With SCAN, we obtain for an As dopant on a N site (As(N)) (site 1 of 3) in Mg2TiSiN4 (Pmn2_1) (sublattice concentration 1/16) (remark: doubtful: it includes the strain energy of another functional's geometry) a substitution energy E_sub of 4.40 eV.